Calculated properties

Within r2SCAN+D3(BJ), substitutional Nb on the W site (site 3 of 3) in W3ReSe8 (Pmm2) (1-in-6 replacement) is found to have an energy of substitution of -1.50 eV. I substituting for Se (next to 6 Pb) in MgPb2Se3 (P-3m1) (1 in 12) was studied in HSE06 (remark: doubtful: it includes the strain energy of another functional's geometry), where its energy of substitution equals 1.37 eV. Within mBEEF, substitutional K on the Bi site in Bi2Si3O9 (P63/m) (1-in-4 replacement) (remark: doubtful: it includes the strain energy of another functional's geometry) is found to have an energy of substitution of 1.49 eV. Substitutional Au on the Pd site (site 2 of 4) in NbPd9Al2 (P4/mmm) (1-in-36 replacement) was studied in PBEsol, where its energy of substitution equals 0.06 eV. Substitutional Pd on the Pt site in Ir3Pt (P4/mmm) (1-in-8 replacement) was studied in r2SCAN, where its energy of substitution equals 0.11 eV. Ni substituting for Pt in MgPtIn4 (I4/mcm) (1 in 4) was studied in HSE06 (remark: doubtful: it includes the strain energy of another functional's geometry), where its energy of substitution equals 1.59 eV. Within r2SCAN, substitutional Pt on the Ag site (next to 4 Ag and 8 Au) in Au2Ag3 (I4/mmm) (1-in-15 replacement) is found to have an energy of substitution of 0.19 eV. Within MS-B86bl, substitutional Mo on the Sn site in Au5Sn (R32) (1-in-4 replacement) (remark: doubtful: it includes the strain energy of another functional's geometry) is found to have an energy of substitution of 1.77 eV.